Computed values

TaV₅S₂ (Immm); r2SCAN meta-GGA; mean imaginary part of the interband dielectric function from 800 to 2500 nm: 44
LaYPdPt (Amm2); r2SCAN meta-GGA; mean imaginary part of the interband dielectric function from 800 to 2500 nm: 27
TiS (titanium monosulfide) (Pnma); r2SCAN meta-GGA; mean imaginary part of the interband dielectric function from 800 to 2500 nm: 35
Th₄GeAsTe₂ (P2/m); r2SCAN+rVV10; mean imaginary part of the interband dielectric function from 800 to 2500 nm: 22
ScMg₂CSb (P4/mmm); r2SCAN meta-GGA; mean imaginary part of the interband dielectric function from 800 to 2500 nm: 7.7
BaFeSi₃ (I4mm); r2SCAN meta-GGA; mean imaginary part of the interband dielectric function from 800 to 2500 nm: 35
Pd₃Ag₄Au (Immm); r2SCAN meta-GGA; mean imaginary part of the interband dielectric function from 800 to 2500 nm: 24
La6RhP2S3 (C2/m); r2SCAN+rVV10; mean imaginary part of the interband dielectric function from 800 to 2500 nm: 17